When the reaction Mo(PhEt)2 → Mo(PhEt)* + PhEt* (Mo(PhEt)2 = bis(ethylbenzene)molybdenum) on Co(0001) (clean surface) (1.47 nm² cell) is calculated with rev-vdW-DF2//r²SCAN+rVV10 (remark: r2SCAN+rVV10 missed its lab check on barriers; from a constrained structure, not a true saddle; the adsorbed molecule has a nearly broken bond), the activation energy from the adsorbed state is 0.20 eV. We ran r²SCAN+rVV10 on the reaction C6H6N* + H2O → aniline + OH* at a full inhibitor layer of aniline (bound by aniline → C6H6N* + H*; 4.5 per nm²) on clean C54-TiSi2(001) (1.57 nm² cell) (remark: this method missed its lab check on layers' densities and losses; a higher saddle may lie on the way; a lower path may exist; the saddle may be that of another motion; the slab has a lower form) and found that its activation energy from the adsorbed state is 0.97 eV and its saddle-point energy relative to the isolated reactants is 0.04 eV. We ran optB88-vdW//r²SCAN+rVV10 on the reaction O-H* + Mo(NtBu)2(NMe2)2 → O-Mo(NtBu)2(NMe2)* + HNMe2 (Mo(NtBu)2(NMe2)2 = bis(tert-butylimido)bis(dimethylamido)molybdenum) on amorphous HfO2 with 6.7 OH per 100 Å² of surface (2.39 nm² cell) (remark: r2SCAN+rVV10 missed its lab check on barriers; one patch of a glass that a learned potential made) and found that its activation energy from the adsorbed state is 0.24 eV and its saddle-point energy relative to the isolated reactants is -1.45 eV. When the reaction O-H* + Hf(MeCp)2Me(OMe) → O-Hf(MeCp)2(OMe)* + CH4 (Hf(MeCp)2Me(OMe) = methoxo(methyl)bis(methylcyclopentadienyl)hafnium) on dried amorphous SiO2 surface exposing strained Si sites (free OH density 1.4 nm⁻²) (1.45 nm² cell) is calculated with r²SCAN+rVV10 (remark: this method missed its lab check on barriers; one patch of a glass that a learned potential made; the slab has a lower form), the activation energy from the adsorbed state is 1.78 eV and the saddle-point energy relative to the isolated reactants is -0.39 eV. We ran rev-vdW-DF2//r²SCAN+rVV10 on the reaction Ge-H* + Si2H6 → Ge-SiH3* + SiH4 on Ge(100)-2×1:H, with a single H on every dimer atom (1.28 nm² cell) (remark: r2SCAN+rVV10 missed its lab check on barriers; other bonds change too) and found that its activation energy from the adsorbed state is 1.79 eV and its saddle-point energy relative to the isolated reactants is 1.44 eV. When the reaction [C5H4N]* + MoO2Cl2 → Cl* + [C5H4N]MoO2Cl* at a full inhibitor layer of pyridine (bound by pyridine → C5H4N* + ½ H2; 4.2 per nm²) on Pt(111) (clean surface) (1.67 nm² cell) is calculated with r²SCAN+rVV10 (remark: not checked against measurements; an unconfirmed saddle; the adsorbed precursor is ionized, so this holds only at about one per cell), the activation energy from the adsorbed state is 1.68 eV. We ran r²SCAN+rVV10 on the reaction Ru(tmm)(CO)3 → Ru(tmm)(CO)2* + CO* (Ru(tmm)(CO)3 = tricarbonyl(trimethylenemethane)ruthenium) at a full inhibitor layer of acetone (bound by acetone → C3H5O* + ½ H2; 3.4 per nm²) on clean TiN(100) (1.78 nm² cell) (remark: not checked against measurements; from a constrained structure, not a true saddle; its electronic state is in doubt) and found that its activation energy from the adsorbed state is 1.50 eV. We ran rev-vdW-DF2//r²SCAN+rVV10 on the reaction Ru(chd)(CO)2* + H2 → Ru(chd)(CO)(H2)* + CO on a-Al2O3:OH (7.2 per nm²) with Ru(chd)(CO)2* from the Ru(chd)(CO)3 → Ru(chd)(CO)2* + CO step (1.11 nm² cell) (remark: not checked against measurements; one patch of a glass that a learned potential made; the ligand could probably leave far faster unaided; the slab has a lower form) and found that its activation energy from the adsorbed state is 1.88 eV and its saddle-point energy relative to the isolated reactants is 1.78 eV. We ran r²SCAN+rVV10 on the reaction O-H* + Ru(EtCp)2 → O-Ru(EtCp)* + EtCpH (Ru(EtCp)2 = bis(ethylcyclopentadienyl)ruthenium) at a full inhibitor layer of butanethiol (bound by BuSH + OH* → C4H9S* + H2O; 3.8 per nm²), less one molecule per cell, on disordered RuO2 layer on Ru(0001), with 3.8 OH per nm² (a model of ruthenium's native oxide) (1.57 nm² cell) (remark: not checked against measurements; a spectator ligand has slipped on or left its metal; an unconfirmed saddle; one patch of a glass that a learned potential made; the reference layer relaxed to a lower form) and found that its activation energy from the adsorbed state is 3.74 eV. When the reaction MoF6 → MoF6* (between the inhibitors) at a full inhibitor layer of ethanol (bound by EtOH → C2H5O* + ½ H2; 6.7 per nm²) on bare W(110) (1.48 nm² cell) is calculated with optB88-vdW//r²SCAN+rVV10 (remark: not checked against measurements; the adsorbed precursor is ionized, so this holds only at about one per cell; the top may be a constrained point on the way into the layer), the activation energy from the adsorbed state is 0.83 eV. We ran rev-vdW-DF2//r²SCAN+rVV10 on the reaction N-H* + MoO2Cl2 → N-MoO2Cl* + HCl on θ-TaN(0001), with a full layer of NH in the places of the next N (0.89 nm² cell) (remark: r2SCAN+rVV10 missed its lab check on barriers; crowded by its periodic images; its electronic state is in doubt; the adsorbed molecule is an ion) and found that its activation energy from the adsorbed state is 0.95 eV. We ran optB88-vdW//r²SCAN+rVV10 on the reaction C3H10NSi* → CH3* + C2H7NSi* at a full inhibitor layer of hexamethyldisilazane (bound by SiMe3(NHSiMe3) → SiC3H10N* + SiC3H9*; 1.3 per nm²) on bare Mo(110) (1.54 nm² cell) (remark: r2SCAN+rVV10 missed its lab check on layers' densities and losses) and found that its activation energy Ea is 1.04 eV. We ran HSE06-D3(BJ)//r²SCAN+rVV10 on the reaction MoO2Br* + H2 → MoHO2* + HBr on amorphous TiO2 with 4.1 OH per nm², carrying the product of O-H* + MoO2Br2 → O-MoO2Br* + HBr (1.46 nm² cell) (remark: not checked against measurements; one patch of a glass that a learned potential made; the precursor's own reaction is doubtful) and found that its activation energy from the adsorbed state is 1.29 eV, its saddle-point energy relative to the isolated reactants is 1.17 eV, its ΔE, separated reactants → adsorbed products is 0.65 eV, its net reaction energy with reactants and products at infinite separation is 1.11 eV and its gaseous product desorption energy is 0.47 eV. When the reaction Ru(dmbd)(CO)3 → C9H9O3Ru* + H* (by C-H scission; Ru(dmbd)(CO)3 = tricarbonyl(2,3-dimethylbutadiene)ruthenium) on clean NiAl(110) (0.92 nm² cell) is calculated with RPBE//r²SCAN+rVV10 (remark: r2SCAN+rVV10 missed its lab check on barriers; other bonds change too; the adsorbed molecule has a nearly broken bond), the activation energy from the adsorbed state is 1.21 eV. We ran optB88-vdW//r²SCAN+rVV10 on the reaction Si-H* + Ge2H6 → Si-GeH3* + GeH4 on Si(110), with one H on each top Si atom (1.25 nm² cell) (remark: r2SCAN+rVV10 missed its lab check on barriers; a lower path may exist) and found that its activation energy from the adsorbed state is 2.36 eV and its saddle-point energy relative to the isolated reactants is 2.01 eV. We ran rev-vdW-DF2//r²SCAN+rVV10 on the reaction Ru(acac)3 → Ru(acac)2* + acac* (Ru(acac)3 = tris(acetylacetonato)ruthenium) on bare Cu(111) (1.48 nm² cell) (remark: r2SCAN+rVV10 missed its lab check on barriers; a lower, reacted state exists; the saddle may be that of another motion) and found that its activation energy from the adsorbed state is 0.43 eV. We ran r²SCAN+rVV10 on the reaction N-H* + MoCl5 → N-MoCl4* + HCl at a full inhibitor layer of phenol (bound by phenol → C6H5O* + H*; 1.7 per nm²), less one molecule per cell, on amorphous Si3N4 with surface densities of 4.3 NH2 and 4.3 NH per nm² (1.16 nm² cell) (remark: not checked against measurements; its edge-sharing tetrahedra may be unusually reactive; its electronic state is in doubt; one patch of a glass that a learned potential made; the slab has a lower form) and found that its activation energy from the adsorbed state is 0.63 eV. When the reaction Ru(acac)2* + H2 → RuH(acac)* + Hacac on AlN(0001), with NH2 on three in four of the top Al atoms and NH3 on the rest, carrying the product of N-H* + Ru(acac)3 → N-Ru(acac)2* + Hacac (1.00 nm² cell) is calculated with HSE06-D3(BJ)//r²SCAN+rVV10 (remark: not checked against measurements; a lower path may exist; the polar slab has an unscreened field; the precursor's own reaction is doubtful), the activation energy from the adsorbed state is 1.00 eV and the saddle-point energy relative to the isolated reactants is 0.89 eV. When the reaction Hf(NEtMe)4 → C12H31HfN4* + H* (by C-H scission; Hf(NEtMe)4 = tetrakis(ethylmethylamido)hafnium) on bare NiSi(010), in the setting Pnma, whose b is the shortest axis (2.26 nm² cell) is calculated with r²SCAN+rVV10 (remark: this method missed its lab check on barriers; the slab has a lower form), the activation energy from the adsorbed state is 1.08 eV and the saddle-point energy relative to the isolated reactants is -2.13 eV. When the reaction C6H6N* + H2 → aniline + H* at a full inhibitor layer of aniline (bound by aniline + OH* → C6H6N* + H2O; 2.7 per nm²) on amorphous MoO3 with 4.1 OH per nm² (a model of molybdenum's native oxide) (1.46 nm² cell) is calculated with r²SCAN+rVV10 (remark: this method missed its lab check on layers' densities and losses; a lower path may exist; a structure isn't fully relaxed; one patch of a glass that a learned potential made), the activation energy from the adsorbed state is 1.85 eV and the saddle-point energy relative to the isolated reactants is 1.78 eV. We ran rev-vdW-DF2//r²SCAN+rVV10 on the reaction Ru(C6H6)* + H2 → RuH(C6H6·H)* on hydroxylated monoclinic ZrO2(-111), with 4.5 bridging OH per nm², carrying the product of Ru(C6H6)(chd) → Ru(C6H6)* + chd (1.33 nm² cell) (remark: not checked against measurements; a lower path may exist) and found that its activation energy from the adsorbed state is 0.52 eV and its saddle-point energy relative to the isolated reactants is 0.38 eV. When the reaction Si-H* + MoF6 → Si-MoF5* + HF on (2×1)-reconstructed Si0.5Ge0.5(100) with each dimer atom capped by one H (1.22 nm² cell) is calculated with optB88-vdW//r²SCAN+rVV10 (remark: r2SCAN+rVV10 missed its lab check on barriers; a higher saddle may lie on the way; a structure isn't fully relaxed; an electron probably moves on adsorption; one random arrangement of the alloy), the activation energy from the adsorbed state is 1.31 eV. We ran optB88-vdW//r²SCAN+rVV10 on the reaction Mo(NMe2)4 → Mo(NMe2)3* + NMe2* (Mo(NMe2)4 = tetrakis(dimethylamido)molybdenum) on a-WO3 surface (4.1 OH nm⁻²) representing the native oxide of tungsten (1.46 nm² cell) (remark: r2SCAN+rVV10 missed its lab check on barriers; from a constrained structure, not a true saddle; its electronic state is in doubt; one patch of a glass that a learned potential made) and found that its activation energy from the adsorbed state is 0.51 eV and its saddle-point energy relative to the isolated reactants is -1.71 eV. When the reaction Ru(C5H5)(C5H4)* + H2 → RuH(C5H4)* + CpH on wurtzite CoO(0001) with 5.7 bridging OH per nm² (a model of cobalt's native oxide), carrying the product of RuCp2 → C10H9Ru* + H* (by C-H scission, and then H2O leaves to the gas, taking the surface's OH with it) (1.40 nm² cell) is calculated with r²SCAN+rVV10 (remark: not checked against measurements; the precursor's own reaction is doubtful), the activation energy from the adsorbed state is 1.94 eV, the saddle-point energy relative to the isolated reactants is 1.82 eV, the ΔE, separated reactants → adsorbed products is 1.73 eV, the net reaction energy with reactants and products at infinite separation is 2.73 eV and the gaseous product desorption energy is 1.01 eV. When the reaction C2H5S* → C2H5* + S* at a full inhibitor layer of diethyl sulfide (bound by Et2S → C2H5S* + C2H5*; 2.5 per nm²) on bare Ru(0001) (1.57 nm² cell) is calculated with r²SCAN+rVV10 (remark: this method missed its lab check on layers' densities and losses), the activation energy Ea is 0.63 eV. We ran ωB97M-V//r²SCAN+rVV10 on the reaction Ru(chd)(CO)2* + H2 → Ru(chd)(CO)2(H2) (which leaves the surface) on amorphous Ta2O5 with 4.7 OH per nm², carrying the product of Ru(chd)(CO)3 → Ru(chd)(CO)2* + CO (1.27 nm² cell) (remark: not checked against measurements; one patch of a glass that a learned potential made; the precursor's own reaction is doubtful; the saddle may be that of another motion; the slab has a lower form) and found that its activation energy from the adsorbed state is 0.62 eV and its saddle-point energy relative to the isolated reactants is 0.51 eV. When the reaction C6H6N* + H* → aniline at a full inhibitor layer of aniline (bound by aniline + OH* → C6H6N* + H2O; 3.3 per nm²) on (0001)-oriented hexagonal La2O3 with a hydroxyl-terminated surface carrying 10.0 OH sites per nm² (1.20 nm² cell) is calculated with HSE06-D3(BJ)//r²SCAN+rVV10 (remark: r2SCAN+rVV10 missed its lab check on layers' densities and losses; the slab has a lower form; the surface has many forms, and lower ones may exist), the activation energy Ea is 0.87 eV and the ΔEr (products adsorbed on the surface) is 0.46 eV.